DFT results

tetragonal Ga2SiSe (space group I-42d) / AMSET without the carriers' screening of phonons (r2SCAN's bands fitted to HSE06's, with spin-orbit coupling) / AMSET-calculated hole mobility μh at 600 K: 41 cm2/V·s / maximum p-type power factor at 600 K from AMSET: 46.8 μW/(cm K²) / AMSET thermopower at 600 K for 10¹⁹ cm⁻³ hole doping: 452 μV K⁻¹ / figure of merit zT at 600 K and optimal hole doping, using an assumed value of κl: 1.19 / AMSET hole mobility along the second-best axis at 600 K: 42 cm2/V·s / 1/τ_POP (holes, pure crystal, 600 K): 63.5 per ps
tetragonal CaSn4Te5 (space group I4/mmm) / r2SCAN+rVV10 / bulk elastic modulus: 45 GPa
Zr3TaC4 (space group Pm-3m) / r2SCAN, from the Fermi surface / ⟨ωp⟩: 5.03 eV
Ag2HgSnTe2S2 (space group C2), start: r²SCAN, carriers: electrons / G0W0@r2SCAN / G₀W₀ conduction-band effective mass in the light-mass direction: 0.09 m_0 / maximum eigenvalue of the G0W0 electron effective mass tensor: 0.11 m_0 / assured electron density-of-states effective mass (G0W0): 0.09 m_0 / G₀W₀ conduction-band complexity factor: 0.9 / assured n-type complexity factor calculated with G0W0: 0.9
stannite CZGS (space group I-42m) / r2SCAN+rVV10 / magnetization M: 0.0 μB/atom
α-silver gallate (space group R-3m) / r2SCANh / high-frequency relative permittivity: 5.19 / lowest zone-center optical phonon frequency: 80 cm⁻¹ / maximum zone-center phonon frequency with LO-TO splitting: 704 cm⁻¹
monoclinic Ag2ZnSiS4 (space group Pc) / Boltzmann equation in r2SCAN+rVV10 / proportion of κL due to wave-like phonon tunnelling at 300 K (Boltzmann equation, r2SCAN): 23.22 % / lattice thermal conductivity anisotropy ratio κ_max/κ_min at 300 K (BTE, r2SCAN): 1.10 / smallest eigenvalue of the κL tensor at 300 K (r2SCAN-BTE): 0.55 W/(m K) / average phonon linewidth-to-frequency ratio at 300 K from the Boltzmann transport equation with r2SCAN: 4.06 % / direction-averaged lattice thermal conductivity κL at 300 K from dispersion-corrected r2SCAN: 0.571 W/(m K)
rhombohedral Sc3Rh4Cu (space group R-3m) / r2SCAN / ρ: 8.21 g/cm³ / decomposition energy ΔEd (compound minus competing phases): -3 meV atom⁻¹ / cohesive energy of the solid: 5.56 eV atom⁻¹ / density of states at the Fermi level: 0.39 per eV per atom
hexagonal NaTc3As2 (space group P6/mmm), start: r²SCAN / G0W0@r2SCAN / τe at 2 eV (G₀W₀): 4.4 fs / electron λ_inel (2 eV, G₀W₀): 1.68 nm / G0W0 quasiparticle lifetime of holes 2 eV below the Fermi level: 2.9 fs / G0W0 hole inelastic mean free path at 2 eV: 0.7 nm / electron λ_inel (5 eV, G₀W₀): 0.8 nm
rhombohedral MgCoTi(PO4)3 (space group R3c) / r2SCAN+U / formation energy per atom: -2.6 eV atom⁻¹
rutile (titania) / G0W0@r2SCAN / calculated G0W0+SOC direct band gap: 3.39 eV / calculated difference between the direct and fundamental band gaps (G0W0+SOC): 0.00 eV
La4Ir2I3 (space group P-3m1) / anisotropic Eliashberg theory in r2SCAN / Tc (anisotropic Eliashberg, r2SCAN): 1.0 K